{"formula": "RbTaSI2Cl2", "sg": "C2", "xc": "DFT-PBEsol", "hole effective mass mh* harmonically averaged over directions [m_e]": 1.788, "GH [GPa]": 5.36, "E_Hill [GPa]": 13.02, "highest phonon frequency at q = 0 for the cell used in the calculation [1/cm]": 441.0, "isotropic Poisson ratio (VRH)": 0.215, "polycrystalline longitudinal elastic wave velocity vl [km/s]": 1.846}
{"formula": "BaPo3SSr5Te2", "sg": "#8", "xc": "GAM", "hole effective mass mh* harmonically averaged over directions [m_e]": 0.369}
{"formula": "CdZn5SSe5", "sg": "Cm", "xc": "DFT-PBEsol", "hole effective mass mh* harmonically averaged over directions [m_e]": 0.284, "GH [GPa]": 25.64, "E_Hill [GPa]": 67.84, "isotropic Poisson ratio (VRH)": 0.323, "polycrystalline longitudinal elastic wave velocity vl [km/s]": 4.307}
{"formula": "AlHfIrSr", "sg": "#216", "xc": "OFR2", "hole effective mass mh* harmonically averaged over directions [m_e]": 0.353}
{"formula": "NaInCl4", "sg": "I-4", "xc": "LMBJ", "remark": "doubtful", "hole effective mass mh* harmonically averaged over directions [m_e]": 4.259}
{"formula": "Mg3O6Sc2", "sg": "#160", "xc": "DFT-r2SCAN", "hole effective mass mh* harmonically averaged over directions [m_e]": 1.412}
{"formula": "LaHTeS", "sg": "Pm", "xc": "WC", "hole effective mass mh* harmonically averaged over directions [m_e]": 0.596}
{"formula": "CaGa2O4", "sg": "#63", "xc": "DFT-r2SCAN", "hole effective mass mh* harmonically averaged over directions [m_e]": 1.221}